Computed values

a search for surface states (r2SCAN) predicts that zinc diphosphide (Pna21) has a calculated gap at the face of 1.66 eV.
a search for surface states (r2SCAN) predicts that ZnGa2P4H4 (I-4) (remark: may differ on a face or cut of like energy; a learned potential puts a cut that couldn't be used 0.05 J/m² lower) has a calculated gap at the face of 2.06 eV.